DFT (PBEsol) gives Ni5Pt(10-10) (P-3m1, trigonal) (4.4 Å thick film) a surface energy σ of 2.39 J m-2. MACE-MPA-0 (machine-learned potential) predicts that Ge3O4(010) (Pbam, orthorhombic) (12.5 Å thick film) has a surface energy σ of 0.28 J m-2. DFT (PBEsol) predicts that VTi2Ge6(001) (C222, orthorhombic) (6.7 Å thick film) has a surface energy σ of 1.72 J m-2. DFT (PBEsol) predicts that CuAuNi2(100) (I-4m2, tetragonal) (3.7 Å thick film) has a surface energy σ of 1.91 J m-2.